Calculated properties

Calculations on intact adsorbed SiPh(OMe)3 on hydroxylated α-cristobalite SiO2(101) (single silanols, 4.9 OH/nm²) (areal coverage of 0.61 per square nanometer) with r2SCAN on r2SCAN+rVV10 geometries yield a ΔE_vac relative to the adsorbate-free surface of -1.03 eV.